At the DFT (PBEsol) level, the (100) Pb$_5$SSe$_3$Te surface (I4mm, No. 107) (6.5 Å film) shows an IP of 4.47 eV.